Computed values

With r2SCAN + Landauer transport, we obtain for Al segregated to the Σ7 (21-30)[0001] symmetric tilt GB in hexagonal close-packed Ru (substituting for Ru, 3.28 solute atoms per nm²) (remark: this method missed its lab check on pure metals' clean boundaries; may not be converged) a segregation-induced change in GB specific resistance of 0.197 fΩ m², a RA of 0.772 fΩ m², a mean electron reflection probability of 53.1 % and a G/A (Landauer) of 0.6871 ×10¹⁵ S/m².

Calculations on interstitial O at a high-Σ asymmetric grain boundary in bcc Mo (Σ75, (3 -4 0)/(2 -11 10), 52.2°) (site ranked 27 of 142 from the most stable by a learned potential, 0.67 solute atoms per nm²) with LAK + Landauer transport (remark: the same calculation in r2SCAN missed its lab check on pure metals' clean boundaries; the solute changed the boundary's structure) yield a segregation-induced change in GB specific resistance of 0.068 fΩ m², a RA of 1.07 fΩ m², an average reflection probability R for electrons incident from the (3 -4 0) grain of 55.2 %, an average reflection probability R for electrons incident from the (2 -11 10) grain of 54.4 % and a G/A (Landauer) of 0.5136 ×10¹⁵ S/m².

Calculations on S in the core of the Σ13 (320)[001] STGB in FCC Cu (substituting for Cu, 4.34 solute atoms per nm²) with PBEsol + Landauer transport (remark: the same calculation in r2SCAN missed its lab check on pure metals' clean boundaries; the solute changed the boundary's structure; may not be converged) yield a segregation-induced change in GB specific resistance of 0.543 fΩ m², a RA of 0.659 fΩ m², a mean electron reflection probability of 43.5 % and a G/A (Landauer) of 0.6598 ×10¹⁵ S/m².

Calculations on interstitial B at the Σ3 (112)[1-10] STGB in CsCl-structured NiAl (2.49 solute atoms per nm²) with PBEsol + Landauer transport (remark: the same calculation in r2SCAN missed its lab check on pure metals' clean boundaries; may not be converged) yield a segregation-induced change in GB specific resistance of 0.162 fΩ m², a RA of 0.442 fΩ m², a mean electron reflection probability of 31.7 % and a G/A (Landauer) of 0.7171 ×10¹⁵ S/m².